According to PBE0-D3(BJ)/SMD//B3LYP-D4, the aqueous Si-Si cleavage reaction between HCl and the Si(SiH₃)F₂-SiH₃ cluster model of silicon (microsolvated by 3 additional H2O, c(preassociated etchant) = 1 mol/L, associative path) (remark: this method missed its lab check) has a ΔG(separated reactants → reactant complex) at 25 °C of 15.5 kJ/mol, a ΔG(INT) vs. separated reactants (adduct, 25 °C) of 28.1 kJ/mol, a G(TS2) − G(separated reactants) for Si–Si breaking with 2 H transfers at 25 °C of 119.8 kJ/mol and a free energy of the product complex with respect to the isolated reactants at 25 °C of -50.1 kJ/mol. At the LC-ωPBE-D3(BJ)/SMD//B3LYP-D4 level, the oxidation of the Si–Si bond in the silicon cluster model Si(OH)₃-SiH₃ by HO₂⁻ in aqueous solution (2 extra explicit H2O, [etchant] = 1 M, multistep oxidation pathway) (remark: this method missed its lab check) shows a ΔG(separated reactants → reactant complex) at 25 °C of -3.5 kJ/mol, a relative Gibbs energy of TS1 (Si-O formation, 25 °C, separated reactants taken as zero) of 20.4 kJ/mol, a ΔG(INT) vs. separated reactants (adduct, 25 °C) of 13.4 kJ/mol, a free energy of the second transition state (Si–O bond forming, Si–Si and O–O bonds breaking, hydrogen transfer) with respect to the isolated reactants at 25 °C of 48.9 kJ/mol and a free energy of the product complex with respect to the isolated reactants at 25 °C of -541.3 kJ/mol.